compound & space group & case & method & remark & result \\
\hline
Mo(110) (clean surface) & - & reaction InCp → C5H4In* + H* (by C-H scission; InCp = (cyclopentadienyl)indium), 1.12 nm² supercell, gas pressure 10 Pa & transition-state theory on optB88-vdW//r2SCAN+rVV10 & r2SCAN+rVV10 missed its lab check on sticking probabilities; a higher saddle may lie on the way; the adsorbed molecule has a nearly broken bond; with estimated vibrations & Arrhenius activation energy at 250 °C, relative to the adsorbed state 0.31 eV; log10 of the rate constant from the adsorbed state in s⁻¹ at 250 °C 10.1 \\
gas-phase reaction Ir(MeCp)(CO)2 + NH3 → Ir(NH2)(CO)2 + MeCpH & - & - & transition-state theory on CCSD(T)//PBE0-D3(BJ) & not checked against measurements; the saddle lies below the separated products; the barrier from the reactants' complex may be much higher & common logarithm of the pseudo-unimolecular rate constant in s⁻¹ at 200 °C with the co-reactant at 100 Pa -11.3; common logarithm of the pseudo-unimolecular rate constant in s⁻¹ at 300 °C with the co-reactant at 100 Pa -9.0; common logarithm of the pseudo-unimolecular rate constant in s⁻¹ at 400 °C with the co-reactant at 100 Pa -7.3 \\
a free-standing (110) film of 10 cation layers cut from rock salt (Fm-3m) MgO & - & bare & r2SCAN+rVV10 & not checked against measurements & surface energy (mean of both faces) 2.70 J/m^2; energy relative to the bulk rock salt (Fm-3m) phase 418.4 meV per cation; absolute vacuum-level difference between the two surfaces 0.00 eV \\
benzotriazole adsorbed on fluorinated monoclinic HfO2(-111), with 18.3 F per nm² & - & intact molecule, surface coverage 0.76 nm^-2 & ωB97M-V//r2SCAN+rVV10 & not checked against measurements; the surface is metastable, as it has a lower form; a bond of the surface opens & adsorption energy E_ads (negative = exothermic) -1.69 eV \\
gaseous B(OEt) & - & name: ethoxoboron & ωB97M-V//ωB97X-D3(BJ) & - & ΔE_relax (cation, neutral geometry → cation geometry) -0.33 eV \\
amorphous In-Ga oxide (In:Ga = 1:5) & - & O atom (bonded to 4 Ga; to 3 Ga without the defect; 4.00 Å from the defect) at an O vacancy holding one H (charge -1; as H on metal; the missing O was bonded to 3 Ga; nearest metals Ga at 1.6 Å, In at 1.8 Å, Ga at 2.1 Å, Ga at 3.1 Å and Ga at 3.4 Å) & r²SCAN & such values missed their lab check; a learned potential made the glass; metals trap two of the electrons, and in HSE06 such forms are almost never as stable as charge +1; the sign means little, as η is near 1 & nuclear quadrupole coupling constant C_Q of ¹⁷O 1.50 MHz; ηQ 0.94 \\
interstitial F at the metastable form of the Σ5 (310)[001] symmetric tilt grain boundary in θ-CuAl2 & - & areal solute density 1/0.91 nm⁻² & RPBE & not checked against measurements & minimum segregation energy over all sites, referenced to an interstitial site in bulk CuAl2 (negative = attractive) -0.66 eV \\
low-density a-InGaZnO4 (ρ = 5.24 g/cm³) & - & O atom (neighbours Ga at 1.79 Å (which has 4 O), In at 2.10 Å (5 O), In at 2.21 Å (5 O); 2.0 Å from the defect) at an O vacancy holding one H (charge -1; as H on metal; the missing O was bonded to 1 In, 1 Ga and 1 Zn; nearest metals Ga at 1.8 Å, Zn at 2.1 Å, In at 2.3 Å, Zn at 2.9 Å and Zn at 3.2 Å) & HSE06 ΔSCF on r2SCAN geometries & not checked against measurements; a learned potential made the glass; it may ionize in a larger cell; metals trap two of the electrons, and in HSE06 such forms are almost never as stable as charge +1; without the cell's charged background, about 0.2 eV higher per unit of positive charge & O 1s XPS binding energy shift vs. the mean over O atoms in the defect-free film -0.37 eV \\
H/Ge(100)-(2×1) at 1 ML coverage (one H on each dimerized Ge) & - & cell's unreacted Ge-H bonds (4, held in place) around the step Ge-H* + Hf(NMe2)4 → Ge-Hf(NMe2)3* + HNMe2, 1.3 nm² per periodic cell & PBEsol Born charges & not checked against measurements; the product may have lower forms; rough, from few k-points & total stretching-mode intensity IIR after the reaction step (surface-normal field) 67 km/mol \\
AlMe3 adsorbed on Si0.5Ge0.5(100)-(2×1), with one Cl on each dimer atom & - & coverage 0.82 per nm², reacted: split into AlC2H6Cl (with Cl from the surface, on Cl) and CH3 (on Si), 1 Al-C bond opened & RPBE-D3//r2SCAN+rVV10 & not checked against measurements; one random arrangement of the alloy; counts from the monomer, though the vapour can be largely dimers; other products may be lower & ΔE_ads, reactive, from the gas phase (exothermic < 0) -1.30 eV \\
cyclo[C(CH2CH3)(SiI2)CHCHCHCH] adsorbed on Ni/Si-terminated NiSi(010) (axes b < a < c) & - & - & rev-vdW-DF2 & some starts fell apart, so it may be short-lived & carbon–silicon bond length in the adsorbate 1.93 Å; d_max(Si-I) within the adsorbate 2.70 Å \\
Ru(0001) (clean surface) & - & reaction MoO2Cl2 → MoO2Cl* + Cl* at a full inhibitor layer of butylphosphonic acid (bound by BuPO3H2 → PC4H10O3* + ½ H2; 5.7 per nm²), less one molecule per cell,, in-plane cell area 1.57 nm² & r2SCAN+rVV10 & not checked against measurements; the reference layer relaxed to a lower form & reaction energy to the adsorbed products, relative to the separated reactants -2.35 eV \\
bare Cu(111) slab & - & C atom (in CH3; bonded to 3 H, and to 3 Cu of the surface) of reacted ZnMe2 (split into CH3Zn (on Cu) and CH3 (on Cu)), θ = 1.14 nm⁻² & r2SCAN ΔSCF on r2SCAN+rVV10 geometries & not checked against measurements; other products may be lower & core-level C 1s binding-energy shift (relative to C bonded to 3 H and Zn in gaseous ZnMe2, after adding the adsorbate-free surface's work function) -1.12 eV; initial-state part of the C 1s shift (relative to C bonded to 3 H and Zn in gaseous ZnMe2, after adding the adsorbate-free surface's work function) 2.02 eV; final-state (screening) part of the C 1s shift (relative to C bonded to 3 H and Zn in gaseous ZnMe2, after adding the adsorbate-free surface's work function) -3.14 eV \\
bare α-Al2O3(0001) & - & ordered monolayer of the thiol C12H26S (R-SH → RS* + H*, R = dodecyl, H* on a surface anion), 3.41 molecules per nm², 2 per cell & BEEF-vdW on rev-vdW-DF2 geometries & not checked against measurements & SAM formation energy per molecule vs the unfunctionalized surface and gas-phase precursor (negative if exothermic) -2.01 eV \\
YF3(010) slab & - & reaction YCl* + F* + SiCl4(g) → YCl2* + SiFCl3(g) at a top Y atom (originally bonded to 8 F), 1.66 nm² slab cell & HSE06-D3(BJ)//r2SCAN+rVV10 & not checked against measurements & ΔE of ligand uptake -0.43 eV \\
amorphous SiO2 surface with OH at an areal density of 4.1 nm⁻² & - & - & r2SCAN ΔSCF on r2SCAN+rVV10 geometries & its lab check passed, but had no case like this; one small patch, and a learned potential made the glass; the surface is metastable, as it has a lower form & Si 2p3/2 core-level binding energy of an interior atom about 5 Å below the surface (relative to vacuum, calibrated against one experimental peak) 108.86 eV; O 1s core-level binding energy of an interior atom about 5 Å below the surface (relative to vacuum, calibrated against one experimental peak) 538.20 eV \\
gas-phase dissociative ionization e⁻ + OSiMe3 → SiMe3 + O⁺ + 2 e⁻ & - & parent molecule: trimethylsiloxyl radical & r2SCAN-D4//ωB97X-D3(BJ) & not checked against measurements & 0 K thermochemical threshold energy 18.69 eV \\
4H-SiC & P63mc & O on C's site next to interstitial H, 4H polytype, charge +1, C1 symmetry, local vibrational mode: the highest of 4, mainly a stretch of Si-H & r²SCAN & the structure may be metastable in r2SCAN; rough, as the stretch pulls hard on its neighbours & wave number within the harmonic approximation 2210 cm⁻¹; harmonic frequency with the defect's H replaced by D 1584 cm⁻¹ \\
fcc Au symmetric tilt Σ5 (310)/[001] GB with Pb solute & - & areal solute density 1/0.54 nm⁻² & r²SCAN & only its sign was checked against measurements & Rice-Wang change in work of separation per solute atom, solute at its most stable site on either fracture surface (negative if embrittling) -0.63 eV; ΔW_sep (solute at its lowest-energy fracture-surface site) -0.19 J/m^2 \\
alpha-quartz GeO2 & P3121 & vacancy of O next to a vacancy of O, charge +1, spin 1/2, about C1 symmetry, nucleus: O with 2 Ge at 1.73 to 1.78 Å, 1.78 Å from the atom with the most spin, the lower in isotropic coupling's size of 2 such & r2SCAN on HSE06 geometries & this charge is never the stable one; in a test radical the isotropic part was over 25% off the all-electron value & isotropic part of the ¹⁷O hyperfine tensor -6.27 MHz; ¹⁷O anisotropic hfi parameter (A∥ − a)/2 -15.7 MHz \\
O-substituted monolayer MoS2 (8.6 S replaced per nm², 2 O per replaced S) & - & removal of one surface atom as SO2(g), 1.40 nm² slab cell & r2SCAN+rVV10 & not checked against measurements; a rebuilt layer, which a real surface needn't reach; an upper bound & energy required for removal at the least strongly held site found, any ligands being taken from the surface 0.48 eV \\
gas-phase dissociative ionization e⁻ + InCl3(PMe3) → InCl2(PMe3) + Cl⁺ + 2 e⁻ & - & - & PBE0-D3(BJ)//ωB97X-D3(BJ) & not checked against measurements & 0 K thermochemical threshold energy 16.96 eV \\
charge-compensated Mo-doped polar orthorhombic ZrO2 (Pca2_1) with Mo on 6.25% and vacancies on 3.12% of the cation sites & - & relaxed lattice parameters and positions (zero stress), one Zr29Mo2O64 SQS, no configurational averaging & r2SCAN+rVV10 & not checked against measurements & average high-frequency dielectric constant ε∞ 5.22 \\
clean Si(001)-2×1, with its top two layers of Ge & - & neutral C atom on Si's site, 2.36 nm² cell & r2SCAN+rVV10 & this method missed its lab check & segregation energy to the 3rd atomic layer from the 9th, between the dimer rows (negative = energetically favored) 0.40 eV; ΔE_seg (L9 → L3, sub-dimer-row site), <0 favourable -0.42 eV; energy of the atom in the fourth layer between the dimer rows relative to the ninth layer 0.08 eV; E(layer 4, under a dimer row) − E(layer 9) -0.54 eV; segregation energy from layer 9 to layer 6, negative if favorable -0.06 eV \\
amorphous In-Ga-Zn oxide (In:Ga:Zn = 2:1:3) & - & O atom (bonded to 1 In, 1 Ga and 1 Zn; 2.91 Å from the defect) at interstitial H (charge -1; as H on metal; nearest metals Zn at 1.7 Å, In at 2.0 Å, Zn at 3.0 Å, In at 3.0 Å and Zn at 3.5 Å) & HSE06 on r2SCAN geometries & such values missed their lab check; a learned potential made the glass; usually not the lowest form at this charge & nuclear quadrupole coupling constant C_Q of ¹⁷O 4.94 MHz \\
dipolar dissociation (DD) channel e⁻ + SiH2(CO) → H⁻ + [SiH(CO)]⁺ + e⁻ (gas phase) & - & - & B2GP-PLYP-D3(BJ)//ωB97X-D3(BJ) & not checked against measurements & 0 K thermochemical threshold energy 10.43 eV \\
gaseous W(OH)4 & - & name: tetrahydroxotungsten & r2SCAN-D4//ωB97X-D3(BJ) & not checked against measurements & vertical ionization energy 6.97 eV; adiabatic ionization energy (AIE) 6.40 eV; EA (adiabatic) 0.54 eV; vertical detachment energy (VDE) of the anion 1.27 eV \\
the gas-phase dissociative electron attachment e⁻ + TaO2H → TaO2⁻ + H & - & - & ωB97M-V//ωB97X-D3(BJ) & not checked against measurements & 0 K thermochemical threshold energy 0.79 eV \\
Sc adatom on a free-standing 1H-WSe2 monolayer containing a single top-layer Se vacancy & - & activated state for permeation through the membrane & r2SCAN+rVV10 & - & ΔE_def(sheet) 6.10 eV \\
MoO2Cl2 adsorbed on bare wurtzite ZnO(10-10) & - & coverage 0.75 per nm², intact & ωB97M-V//r2SCAN+rVV10 & not checked against measurements; partly dissociated, with a bond stretched by over 18%; at best metastable, as a reacted form is lower in r2SCAN+rVV10 & adsorption energy E_ads (negative = exothermic) -2.78 eV \\
V_O defect in the interface region of a-HfO2 on a-InGa3Zn2O8 & - & at a depth of 0.9 Å in amorphous HfO2 from interface 2, with 2 Hf and 1 Zn nearest neighbors, EF = E_VBM of a-InGa3Zn2O8, relative to molecular O2 & HSE & one site in one model; not checked against measurements & defect formation energy E_f for q = +1 1.75 eV \\
bare W(110) & - & reaction MoCl5 → MoCl5* (between the inhibitors) at a full inhibitor layer of ethanol (bound by EtOH → C2H5O* + ½ H2; 6.7 per nm²), less one molecule per cell,, 1.48 nm² cell, gas at 10 Pa & transition-state theory on r2SCAN+rVV10 & not checked against measurements; each molecule is taken to wait as the bound ion; from a constrained structure, not a true saddle; the adsorbed precursor is ionized, so this holds only at about one per cell; the inhibitors move aside, over an unknown barrier; the reference layer relaxed to a lower form; the top may be a constrained point on the way into the layer; with estimated vibrations & Arrhenius activation energy at 400 °C, relative to the adsorbed state 0.89 eV; log10 of the forward prefactor in s⁻¹ at 400 °C, with the adsorbed state as the initial state 12.2; log10 of the rate constant from the adsorbed state in s⁻¹ at 400 °C 5.5 \\